MgCd2Co3O6 (Cm) was studied in PBEsol (remark: doubtful: it includes the strain energy of another functional's geometry), where its enthalpy of formation equals -1.1 eV atom⁻¹.
Within r2SCAN, an ultrathin sheet of zirconium triselenide is found to have an enthalpy of formation of -1.2 eV atom⁻¹.
Within PET-OMat-S (machine-learned potential), orthorhombic TiSnP2N6 (Imm2) is found to have an enthalpy of formation of -0.4 eV atom⁻¹.
Within r2SCAN, TiVGe4 (F222) (remark: doubtful: it includes the strain energy of another functional's geometry) is found to have an enthalpy of formation of -0.2 eV atom⁻¹.
Within PBE, trigonal ordered Hf0.25Zr0.75N (P-3m1) (remark: doubtful: it includes the strain energy of another functional's geometry) is found to have an enthalpy of formation of -1.7 eV atom⁻¹.
Within PET-OMAD-S+D3(BJ) (machine-learned potential), Bi8TeSe5 (P2/m) is found to have an enthalpy of formation of -0.2 eV atom⁻¹.
Within MACE-MPA-0 (machine-learned potential), Sn3Ge4Si3 (Cm) is found to have an enthalpy of formation of 0.1 eV atom⁻¹.
Within PBE, GaAlO3 (Cm) is found to have an enthalpy of formation of -2.4 eV atom⁻¹.
Within PBEsol, orthorhombic tungsten(VI) dichloride dioxide (Pmc21) (remark: doubtful: it includes the strain energy of another functional's geometry) is found to have an enthalpy of formation of -1.7 eV atom⁻¹. As measured, WO2Cl2 (phase not stated) has a formation enthalpy of -187.2 kcal/mol.
rhombohedral ordered K0.5Li0.5NbO3 (R3) was studied in MACE-MPA-0+D3(BJ) (machine-learned potential), where its enthalpy of formation equals -2.6 eV atom⁻¹.
Within MACE-MPA-0 (machine-learned potential), rhombohedral ordered GaAs0.8Sb0.2 (R3m) is found to have an enthalpy of formation of -0.3 eV atom⁻¹.
Within LAK, orthorhombic Cd3F2Br2Cl2 (Fmmm) (remark: doubtful: it includes the strain energy of another functional's geometry) is found to have an enthalpy of formation of -1.7 eV atom⁻¹.
akimotoite (magnesium metasilicate) (R-3) was studied in PBE, where its enthalpy of formation equals -2.7 eV atom⁻¹. In the lab, it shows a formation enthalpy of -1490 kJ/mol (ilmenite, 298 K).
cubic ordered Hf0.75Zr0.25N (Pm-3m) was studied in PET-OMAD-S (machine-learned potential), where its enthalpy of formation equals -1.9 eV atom⁻¹.
wurtzite gallium arsenide (P63mc) was studied in SevenNet-l3i5 (machine-learned potential), where its enthalpy of formation equals -0.3 eV atom⁻¹. Experimentally, GaAs (cubic, F-43m) has a formation enthalpy of -0.373 eV/atom.
Within PBE+D4, an ultrathin sheet of rhombohedral Bi3Se4 (R-3m) (1 layer) (remark: doubtful: it includes the strain energy of another functional's geometry) is found to have an enthalpy of formation of -0.3 eV atom⁻¹.
Within MACE-MPA-0 (machine-learned potential), monoclinic ScInGaN3 (Cm) is found to have an enthalpy of formation of -0.7 eV atom⁻¹.
Within rev-vdW-DF2, monoclinic Cs6InAs3 (P21/m) (remark: doubtful: it includes the strain energy of another functional's geometry) is found to have an enthalpy of formation of -0.4 eV atom⁻¹.
monoclinic GeHfO4 (P21/m) was studied in MACE-MPA-0 (machine-learned potential), where its enthalpy of formation equals -2.7 eV atom⁻¹.
Within PBE, cubic VNiP (F-43m) (remark: doubtful: it includes the strain energy of another functional's geometry) is found to have an enthalpy of formation of -0.3 eV atom⁻¹.
cubic ordered InP0.5As0.5 (P213) was studied in PET-OMat-S (machine-learned potential), where its enthalpy of formation equals -0.1 eV atom⁻¹.
Within MACE-MPA-0+D3(BJ) (machine-learned potential), tetragonal STO (P4/mbm) is found to have an enthalpy of formation of -3.4 eV atom⁻¹. As measured, SrTiO3 (Pm-3m) has a formation enthalpy of -1672.4 kJ/mol (298 K).
Within MACE-MPA-0 (machine-learned potential), a sheet of NbWMoS6 (Cm) (1 layer) (remark: doubtful: it includes the strain energy of another functional's geometry) is found to have an enthalpy of formation of -0.9 eV atom⁻¹.
monoclinic ordered Cs0.5K1.5Se0.5S2.5 (Cm) was studied in PET-OMAD-S+D3(BJ) (machine-learned potential), where its enthalpy of formation equals -1.0 eV atom⁻¹.